DFT results

formula & space group & case & functional & formation energy [eV per atom] & experimental value \\
\hline
monoclinic Mg31Ru32PbP32 & Cm & - & r2SCAN meta-GGA & -0.7 & - \\
monoclinic Co2Ir & Cm & - & r2SCAN meta-GGA & 0.0 & - \\
tetragonal ErCuAs2 & P4/nmm & - & r2SCAN meta-GGA & -0.9 & - \\
SiCCl3F3 & P21/c & - & HSE06 hybrid DFT & -1.6 & - \\
tetragonal Cu2AlBSe4 & I-4 & - & r2SCAN meta-GGA & -0.5 & - \\
hexagonal tungsten carbide & P-6m2 & - & r2SCAN meta-GGA & -0.2 & formation enthalpy = -9.67 kcal/mol (α, 298.15 K) \\
tetragonal Co4Al20O & P-42m & spin polarization neglected & r2SCAN meta-GGA & -0.4 & - \\
monoclinic GaV3O9 & C2/c & - & r2SCAN meta-GGA & -2.4 & - \\
monoclinic Ta6W3Ru & P21/m & - & r2SCAN meta-GGA & -0.2 & - \\
monoclinic Ga3SiCN3 & Pm & - & r2SCAN meta-GGA & -0.4 & - \\
cubic Mo3Zn2AlN & Fd-3m & - & r2SCAN meta-GGA & -0.3 & - \\
monoclinic Y5NiS4 & C2/m & - & r2SCAN+rVV10 & -1.9 & - \\
monoclinic Sb3Se2 & C2/m & - & r2SCAN+D4 & -0.2 & - \\
tetragonal CrSnSbO6 & P42nm & - & HSE06 hybrid DFT & -1.8 & - \\
AgSeO3 & C2/m & - & r2SCAN+rVV10 & -0.6 & - \\
MgMo3S4 & P-1 & - & r2SCAN+rVV10 & -1.0 & - \\
hexagonal Pr2Zn6Si3 & P-62m & - & r2SCAN meta-GGA & -0.5 & - \\
orthorhombic Lu7Ru2Te2 & Imm2 & - & r2SCAN meta-GGA & -0.8 & - \\
CaMg2As2 & P-3m1 & - & HSE06+D3 & -1.1 & - \\
orthorhombic Mg2CoGa3 & Cmcm & - & r2SCAN meta-GGA & -0.2 & - \\
orthorhombic Eu3Au & Pnma & - & r2SCAN meta-GGA & -0.5 & - \\
monoclinic SiSeS & P21/c & - & optB86b-vdW & -0.5 & - \\
Ti6ZnSn & P-6m2 & - & r2SCAN meta-GGA & -0.2 & - \\
cubic Sc3ZrN3 & I-43m & - & r2SCAN meta-GGA & -1.8 & - \\
monoclinic NiPdSn2 & P21/m & - & r2SCAN meta-GGA & -0.3 & - \\
monoclinic GeTa2O6 & C2/c & - & HSE06 hybrid DFT & -2.5 & - \\
orthorhombic CsDyZnSe3 & Cmcm & - & r2SCAN meta-GGA & -1.7 & - \\
cubic Tl7AlSb8 & F-43m & - & r2SCAN+rVV10 & 0.1 & - \\
monoclinic Tb4Ag4Ga2Al6H & P2 & spin polarization neglected & r2SCAN meta-GGA & -0.4 & - \\
rhombohedral K5CuSb2 & R-3m & - & r2SCAN meta-GGA & -0.5 & - \\
cubic Ni5S8 & F-43m & - & r2SCAN meta-GGA & -0.4 & - \\
tetragonal Ag16Mg7ZnGe8O32 & I-4 & - & r2SCAN meta-GGA & -1.4 & - \\